HfNiC (P-62m); DFT (r2SCAN); volume per atom: 11.1 Å3/atom
Nb2GeB (P63/mmc); DFT (r2SCAN); volume per atom: 14.9 Å3/atom
orthorhombic Ti$_6$Mn$_5$Rh (Immm, #71); DFT (r2SCAN); volume per atom: 13.7 Å3/atom
monoclinic MgAt$_2$O$_6$ (P2$_1$, #4); DFT (r2SCAN); volume per atom: 14.1 Å3/atom
monoclinic AuH$_3$SBr$_3$ (Pc, #7); r2SCAN+rVV10; volume per atom: 20.3 Å3/atom
PbFCl-type EuBrF (P4/nmm); DFT (r2SCAN); volume per atom: 21.5 Å3/atom
monoclinic K$_3$Pb$_2$PaTe$_6$ (C2/m, #12); r2SCAN+rVV10; volume per atom: 36.9 Å3/atom
orthorhombic Mg$_6$NiAg$_5$ (Immm, #71); DFT (r2SCAN); volume per atom: 17.3 Å3/atom
orthorhombic K2UI5 (Pnma); r2SCAN+U; volume per atom: 41.3 Å3/atom
monoclinic Ta$_3$W (Cm, #8); DFT (r2SCAN); volume per atom: 17.4 Å3/atom
Y2Sc3S6 (C2/m); DFT (r2SCAN); volume per atom: 20.7 Å3/atom
rhombohedral KNaCa$_2$Br$_6$ (R3, #146); r2SCAN+rVV10; volume per atom: 32.5 Å3/atom